DFT results

| Crystal | Symmetry | Functional | Result |
|---|---|---|---|
| Sr2CaRh2 | Immm, No. 71 | r2SCAN meta-GGA | interband ε2 (0.5 eV) 26; interband ε2 (0.75 eV) 15; interband ε2 (1 eV) 14; interband ε2 (1.25 eV) 16; interband ε2 (1.5 eV) 15; interband ε2 (2 eV) 13 |
| SrPtZnSi2 | I-4m2 | r2SCAN meta-GGA | interband ε2 (0.5 eV) 28; interband ε2 (0.75 eV) 28; interband ε2 (1 eV) 24; interband ε2 (1.25 eV) 16; interband ε2 (1.5 eV) 8.5; interband ε2 (2 eV) 9.4 |
| Au2In2Bi | Cmc2_1, No. 36 | r2SCAN meta-GGA | interband ε2 (3 eV) 10; interband ε2 (5 eV) 3.8 |
| Y5PdSe4 | C2/m | r2SCAN meta-GGA | interband ε2 (3 eV) 3.5; interband ε2 (5 eV) 6.6 |
| Ta2NbAu2 | I4/mmm, No. 139 | r2SCAN meta-GGA | interband ε2 (0.5 eV) 46; interband ε2 (0.75 eV) 32; interband ε2 (1 eV) 29; interband ε2 (1.25 eV) 24; interband ε2 (1.5 eV) 23; interband ε2 (2 eV) 22 |
| Mg6PdAu2 | P-3m1, No. 164 | r2SCAN meta-GGA | interband ε2 (0.5 eV) 85; interband ε2 (0.75 eV) 37; interband ε2 (1 eV) 18; interband ε2 (1.25 eV) 19; interband ε2 (1.5 eV) 19; interband ε2 (2 eV) 20 |
| Sc2RuAg | P4/mmm, No. 123 | r2SCAN meta-GGA | interband ε2 (3 eV) 13; interband ε2 (5 eV) 7.8 |
| La2ScAl | P2_1/m, No. 11 | r2SCAN meta-GGA | interband ε2 (3 eV) 13; interband ε2 (5 eV) 4.6 |